Simulation summary

HISS predicts that a (110)-oriented surface of Nb2FePd (P4/mmm, No. 123) (4.0 Å slab) (remark: doubtful: it includes the strain energy of another functional's geometry) has a surface energy of 2.38 J m⁻².
r2SCAN+SOC gives a (100)-oriented surface of MgGa2GeN4 (I-42m, No. 121) (6.9 Å slab) (remark: doubtful: it includes the strain energy of another functional's geometry) a surface energy of 3.33 J m⁻².
PET-OMat-S (machine-learned potential) gives a (010)-oriented surface of TaRu3Co2Al4 (Amm2, No. 38) (4.2 Å slab) a surface energy of 2.20 J m⁻².
PET-OMat-S (machine-learned potential) predicts that a (110)-oriented surface of cerium nitride (CeN) (Fm-3m, No. 225) (5.3 Å slab) has a surface energy of 1.51 J m⁻².
LDA predicts that a (010)-oriented surface of Cs2PbSbH (P21/m, No. 11) (13.9 Å slab) (remark: doubtful: it includes the strain energy of another functional's geometry) has a surface energy of 0.38 J m⁻².
r²SCAN predicts that a (110)-oriented surface of YAlC (Cmcm, No. 63) (6.5 Å slab) has a surface energy of 1.93 J m⁻².
GGA-PBEsol gives a (001)-oriented surface of PdCuSn (I4/mmm, No. 139) (13.5 Å slab) a surface energy of 0.88 J m⁻².
GGA-PBEsol gives a (101)-oriented surface of MnRh5In4 (P4/mmm, No. 123) (6.2 Å slab) a surface energy of 2.11 J m⁻².
HISS gives a (010)-oriented surface of strontium orthogermanate (Sr2GeO4) (Fddd, No. 70) (10.4 Å slab) (remark: doubtful: it includes the strain energy of another functional's geometry) a surface energy of 1.00 J m⁻².
r²SCAN gives a (10-11)-oriented surface of Mo6Cr7 (R-3m, No. 166) (8.2 Å slab) a surface energy of 3.26 J m⁻².
vdW-DF3-opt1 predicts that a (010)-oriented surface of Sc6Au5Ga (Cmmm, No. 65) (21.4 Å slab) (remark: doubtful: it includes the strain energy of another functional's geometry) has a surface energy of 1.33 J m⁻².
r²SCAN gives a (10-10)-oriented surface of silica (SiO2) (R32, No. 155) (4.6 Å slab) a surface energy of 1.21 J m⁻². In the lab, SiO2 (quartz, P3121) shows a surface energy of 1.03 J/m² (single crystal, (10-10) face, fracture surface energy).
PET-OMat-S (machine-learned potential) gives a (11-20)-oriented surface of LaZrPd2Sb2 (P-3m1, No. 164) (9.1 Å slab) a surface energy of 0.96 J m⁻².
r²SCAN gives the (110) surface of Cr5Mn (C2/m) (10.6 Å film) (remark: doubtful: it includes the strain energy of another functional's geometry) a surface energy of 3.70 J m⁻².
r2SCAN+rVV10 predicts that a (100)-oriented surface of CsPb2F5 (I4/mmm, No. 139) (11.8 Å slab) (remark: doubtful: the cell's symmetry or starting geometry may have kept it from a lower structure) has a surface energy of 0.41 J m⁻².
HISS gives the (010) surface of TlInF3 (C2/m) (6.5 Å film) (remark: doubtful: it includes the strain energy of another functional's geometry) a surface energy of 0.26 J m⁻².